Calculated properties

## amorphous HfO2 with 6.7 OH per nm², tricarbonyl(cycloheptatriene)molybdenum adsorbed, 1.19 nm² cell
transition-state theory on rev-vdW-DF2//r2SCAN+rVV10 results
remark: not checked against measurements; one patch of a glass that a learned potential made
activation energy of non-dissociative desorption at 250 °C (Arrhenius): 0.88 eV
log10[k_des,mol (s⁻¹)] at 150 °C: 7.9
log10[k_des,mol (s⁻¹)] at 250 °C: 9.9
log10[k_des,mol (s⁻¹)] at 350 °C: 11.2
log10[k_des,mol (s⁻¹)] at 450 °C: 12.2

## Cu(111) (clean surface), TiBr4 adsorbed on a full inhibitor layer of aniline (bound by aniline → C6H6N* + ½ H2; 5.4 per nm²), 1.48 nm² supercell
transition-state theory on optB88-vdW//r2SCAN+rVV10 results
remark: not checked against measurements; with estimated vibrations
log10[k_des,mol (s⁻¹)] at 250 °C: 12.9

## W(110) (clean surface), reaction Hf(NMe2)4 → Hf(NMe2)3* + NMe2* (Hf(NMe2)4 = tetrakis(dimethylamido)hafnium) at a full inhibitor layer of CF3C2H4SH (bound by CF3C2H4SH → C3H4SF3* + ½ H2; 6.1 per nm²), less one molecule per cell,, supercell area 1.48 nm², p_gas = 10 Pa
transition-state theory on optB88-vdW//r2SCAN+rVV10 results
remark: not checked against measurements; a surface atom is drawn up, over an unknown barrier; from a constrained structure, not a true saddle; the reference layer relaxed to a lower form; with estimated vibrations
log10(k/s⁻¹) from the adsorbed state at 250 °C: -38.6

## H–Si(110) (every top-layer Si singly H-terminated), reaction Si-H* + GeCl4 → Si-GeCl3* + HCl, supercell area 1.25 nm², p_gas = 10 Pa
transition-state theory on r2SCAN+rVV10 results
remark: this method missed its lab check on sticking probabilities; with estimated vibrations
log10(ν / s⁻¹) of the reaction out of the adsorbed state at 250 °C: 12.1
log10(k/s⁻¹) from the adsorbed state at 250 °C: -10.4

## TiN(111), with a full layer of O in the places of the next N, and H on one O in three, carrying the product of Ru(chd)(CO)3 → Ru(chd)(CO)2* + CO, H2 adsorbed, 0.93 nm² supercell
r2SCAN+rVV10 results
supercell dipole moment change due to adsorption, positive when the positive end points to the vacuum: 0.03 e Å
change in work function upon adsorption: -0.04 eV
zero-point energy (ZPE) contribution to the adsorption energy: 0.07 eV
ΔS_ads (harmonic, 250 °C, 1 bar): -75 J/(mol K)

## amorphous SiO2 with 4.1 OH per nm², reaction [C4H12NSi]* + CoCp(CO)2 → [C4H12NSi]Co(C5H5)(CO)* + CO (CoCp(CO)2 = dicarbonyl(cyclopentadienyl)cobalt) at a full inhibitor layer of bis(dimethylamino)dimethylsilane (bound by SiMe2(NMe2)2 + H* → SiC4H12N* + C2H7N; 2.1 per nm²), less one molecule per cell,, 1.45 nm² cell, gas at 10 Pa
transition-state theory on ωB97M-V//r2SCAN+rVV10 results
remark: not checked against measurements; its electronic state is in doubt; one patch of a glass that a learned potential made; the reference layer relaxed to a lower form; the slab has a lower form; with estimated vibrations
Arrhenius activation energy at 250 °C, relative to the adsorbed state: 1.52 eV
log10(k/s⁻¹) from the adsorbed state at 250 °C: -1.8
base-10 logarithm of the reverse rate coefficient in s⁻¹ at 250 °C: 10.0
log10 of the reaction probability per surface collision at 250 °C: -13.2

## amorphous Si3N4 with 4.3 NH2 and 4.3 NH per 100 Å² of surface, reaction N-H* + HfCl4 → N-HfCl3* + HCl at a full inhibitor layer of phenol (bound by phenol → C6H5O* + H*; 1.7 per nm²), less one molecule per cell,, 1.16 nm² supercell
ωB97M-V//r2SCAN+rVV10 results
remark: not checked against measurements; its edge-sharing tetrahedra may be unusually reactive; one patch of a glass that a learned potential made; the slab has a lower form
energy of the transition state with respect to the separated reactants: -1.83 eV
activation energy Ea referenced to the adsorbed state: 0.32 eV
change in transition-state energy due to the inhibitor (inhibited − uninhibited, most favorable site on each): -0.50 eV
overall reaction energy, separated reactants to separated products: -1.05 eV

## W-terminated WC(0001), bare, reaction Ru(tmm)(CO)3 → Ru(tmm)(CO)2* + CO* (Ru(tmm)(CO)3 = tricarbonyl(trimethylenemethane)ruthenium) at a full inhibitor layer of aniline (bound by aniline → C6H6N* + ½ H2; 3.4 per nm²), less one molecule per cell,, supercell area 0.88 nm², p_gas = 10 Pa
transition-state theory on rev-vdW-DF2//r2SCAN+rVV10 results
remark: not checked against measurements; a higher saddle may lie on the way; a spectator ligand has slipped on or left its metal; the layer has a lower form; the product can fall back, so it assumes a further step that takes 1 s; with estimated vibrations
log10 of the site-normalized net reaction rate in s⁻¹ at 150 °C, with competing channels neglected: 2.5
log10 of the site-normalized net reaction rate in s⁻¹ at 250 °C, with competing channels neglected: 2.1
log10 of the site-normalized net reaction rate in s⁻¹ at 350 °C, with competing channels neglected: 0.1

## amorphous-like RuO2 layer on Ru(0001) with 3.8 surface OH per nm² (modelling Ru's native oxide), reaction O-H* + HfCp(OMe)3 → O-Hf(C5H5)(OMe)2* + MeOH (HfCp(OMe)3 = (cyclopentadienyl)trimethoxohafnium), 1.57 nm² supercell
rev-vdW-DF2//r2SCAN+rVV10 results
remark: not checked against measurements; a structure isn't fully relaxed; its electronic state is in doubt; one patch of a glass that a learned potential made; the path is probably at a poor site
reaction energy to the adsorbed products, relative to the separated reactants: -1.42 eV
energy required to desorb the gaseous product: 0.99 eV

## amorphous Al2O3 with 7.2 OH/nm², MoOF4 adsorbed on a full inhibitor layer of acetylacetone (enol) (bound by Hacac + OH* → C5H7O2* + H2O; 3.6 per nm²), 1.11 nm² supercell
rev-vdW-DF2//r2SCAN+rVV10 results
remark: not checked against measurements; one patch of a glass that a learned potential made; the slab has a lower form
adsorption energy for molecular (undissociated) adsorption, negative if favourable: -0.54 eV

## amorphous WO3 with 4.1 OH per nm² (a model of tungsten's native oxide), carrying the product of O-H* + MoCp2H2 → O-MoH2(C5H5)* + CpH, reaction MoH2(C5H5)* + H2 → MoH3(C5H5)* + H* (with that H on an atom that held the fragment), supercell area 1.46 nm², p_gas = 10 Pa
transition-state theory on HSE06-D3(BJ)//r2SCAN+rVV10 results
remark: not checked against measurements; a higher saddle may lie on the way; an unconfirmed saddle; its electronic state is in doubt; one patch of a glass that a learned potential made; the product can fall back, so it assumes a further step that takes 1 s
log10 of the site-normalized net reaction rate in s⁻¹ at 150 °C, with competing channels neglected: -6.2
log10 of the site-normalized net reaction rate in s⁻¹ at 250 °C, with competing channels neglected: -6.4
log10 of the site-normalized net reaction rate in s⁻¹ at 350 °C, with competing channels neglected: -7.0
log10 of the site-normalized net reaction rate in s⁻¹ at 450 °C, with competing channels neglected: -7.5

## Ru(0001) (clean surface), (cyclopentadienyl)tris(dimethylamido)hafnium adsorbed on a full inhibitor layer of (dimethylamino)dimethyl(octyl)silane (bound by SiMe2(nOct)(NMe2) → SiC12H28N* + ½ H2; 1.9 per nm²), less one molecule per cell,, 1.57 nm² supercell
rev-vdW-DF2//r2SCAN+rVV10 results
remark: not checked against measurements; a better pose may have been missed; the inhibitors move aside, over an unknown barrier; the reference layer relaxed to a lower form
adsorption energy for molecular (undissociated) adsorption, negative if favourable: -1.12 eV

## clean (010) surface of orthorhombic NiSi (Pnma, b < a and b < c), reaction Ru(EtCp)2 → C14H17Ru* + H* (by C-H scission; Ru(EtCp)2 = bis(ethylcyclopentadienyl)ruthenium) at a full inhibitor layer of aniline (bound by aniline → C6H6N* + H*; 2.7 per nm²), less one molecule per cell,, 1.13 nm² supercell
optB88-vdW//r2SCAN+rVV10 results
remark: not checked against measurements; the slab has a lower form
energy of the transition state with respect to the separated reactants: -0.10 eV
change in transition-state energy due to the inhibitor (inhibited − uninhibited, most favorable site on each): 0.87 eV
reaction energy to the adsorbed products, relative to the separated reactants: -0.15 eV

## a-MoO3 with 4.1 OH/nm² (Mo native oxide model), reaction O-H* + MoCl5 → O-MoCl4* + HCl at a full inhibitor layer of (dimethylamino)trimethylsilane (bound by SiMe3(NMe2) + H* → SiC3H9* + C2H7N; 2.7 per nm²), supercell area 1.46 nm², p_gas = 10 Pa
transition-state theory on rev-vdW-DF2//r2SCAN+rVV10 results
remark: not checked against measurements; a surface atom is drawn up, over an unknown barrier; from a constrained structure, not a true saddle; may be too low, as electrons probably enter the slab's coarsely sampled conduction band; one patch of a glass that a learned potential made; the true top may be higher; with estimated vibrations
Arrhenius activation energy at 400 °C, relative to the adsorbed state: 0.38 eV
log10(k/s⁻¹) from the adsorbed state at 400 °C: 10.3
log10 of the reaction probability per surface collision at 400 °C: -3.7

## hydroxylated m-ZrO2(-111) with 4.5 bridging OH/nm², reaction O-H* + Ru(EtCp)(NC4H4) → O-Ru(NC4H4)* + EtCpH (Ru(EtCp)(NC4H4) = (ethylcyclopentadienyl)(pyrrolyl)ruthenium), supercell area 1.33 nm², p_gas = 10 Pa
transition-state theory on HSE06-D3(BJ)//r2SCAN+rVV10 results
remark: r2SCAN+rVV10 missed its lab check on sticking probabilities; a higher saddle may lie on the way
log10(k/s⁻¹) from the adsorbed state at 250 °C: -7.0

## bare CoSi2(111), ending in a Si-Co-Si trilayer, reaction [C6H6N]* + MoCl5 → Cl* + [C6H6N]MoCl4 at a full inhibitor layer of aniline (bound by aniline → C6H6N* + H*; 3.6 per nm²), less one molecule per cell,, 1.10 nm² cell
rev-vdW-DF2//r2SCAN+rVV10 results
remark: not checked against measurements
overall reaction energy, separated reactants to separated products: -0.22 eV

## Mo(110) (clean surface), reaction [C4H12O3Si]* + Mo(CO)6 → [C4H12O3Si]Mo(CO)5* + CO at a full inhibitor layer of butyltrihydroxysilane (bound by Si(nBu)(OH)3 → SiC4H11O3* + ½ H2; 5.2 per nm²), supercell area 1.54 nm², p_gas = 10 Pa
transition-state theory on r2SCAN+rVV10 results
remark: not checked against measurements; from a constrained structure, not a true saddle; the final products' energy is unknown; the reference layer relaxed to a lower form; with estimated vibrations
log10 of the site-normalized net reaction rate in s⁻¹ at 150 °C, with competing channels neglected: -56.2
log10 of the site-normalized net reaction rate in s⁻¹ at 250 °C, with competing channels neglected: -46.1
log10 of the site-normalized net reaction rate in s⁻¹ at 350 °C, with competing channels neglected: -39.3